At the PET-OMAD-S (machine-learned potential) level, SnCd2S3 (I4/mmm) shows a volume of 20.9 A^3/atom.
According to SevenNet-0+D3(BJ) (machine-learned potential), HfSn3S7Se (Pm) (ε_[100] = +2%, uniaxial) has a volume of 22.4 A^3/atom.